DFT results

intermetallic BaIrBi2 (space group Cmcm) was studied in r2SCAN+rVV10, where its average QTAIM atomic volume of Ba equals 28.4 Å3, its average QTAIM atomic volume of Ir equals 26.5 Å3 and its average QTAIM atomic volume of Bi equals 32.0 Å3. Fr2LiGdCl6 (francium lithium gadolinium chloride) (space group Fm-3m) was studied in r2SCAN+rVV10, where its E_hull equals 0.0 meV atom⁻¹, its mass density equals 4.71 g/cm^3 and its formation enthalpy with spin-orbit coupling equals -2.488 eV per atom. intermetallic Mg3Rh3In (space group R-3m) was studied in r2SCAN, where its imaginary dielectric function ε2 (interband only) at 3 eV equals 7.9 and its imaginary dielectric function ε2 (interband only) at 5 eV equals 6.2. K2RbGeSe3 (space group C2/m) was studied in r2SCAN+rVV10, where its formation energy from the elements equals -1.16 eV per atom. Within r2SCAN+rVV10, C10H10Br2Cl4CuN2 (space group C2/c) is found to have a density of states effective mass for electrons of 10 mₑ, an electron effective density of states (Nc) at 300 K of 8.2e+20 cm⁻³, an energy of the next same-spin conduction band above the lowest conduction band of 0.00 eV, a spin splitting between the conduction band edges of 1.65 eV, a hole eff. mass of 31 mₑ and a hole DOS effective mass of 12 mₑ. Within HSE06, lithium hexafluoroantimonate(V) (space group R-3) is found to have a theoretical Eg of 7.76 eV. Within r2SCAN, La2MgSi3 (lanthanum magnesium silicide) (space group Fmmm) is found to have a ρλ product along the least favorable axis of 49.5 ×10⁻¹⁶ Ω m². Within r2SCAN, SrFe4Si6 (strontium iron silicide) (space group I-42m) is found to have an average QTAIM atomic volume of Sr of 15.2 Å3, an average QTAIM atomic volume of Fe of 12.5 Å3 and an average QTAIM atomic volume of Si of 15.6 Å3. intermetallic CoPd2 (space group Pnma) was studied in r2SCAN, where its μ_0M_s equals 0.78 T and its Fermi-level spin polarization equals -54 %. Within r2SCAN, CaAgF3 (calcium silver fluoride) (space group Pnma) is found to have a shortest Ca–F bond length of 2.24 Å and a shortest Ag–F bond length of 2.40 Å. Rh4La2Ge3Sb (space group P-4m2) was studied in r2SCAN, where its C11 equals 195 GPa, its C12 equals 91.7 GPa, its C13 equals 117 GPa, its C33 equals 185 GPa, its C44 equals 57.6 GPa and its C66 equals 48.0 GPa. Within r2SCAN+rVV10, AgPb5Br12 (silver lead bromide) (space group C2/m) is found to have an effective mass of electrons along the crystallographic b axis of 14 mₑ and an electron m* (∥ a) of 26 mₑ.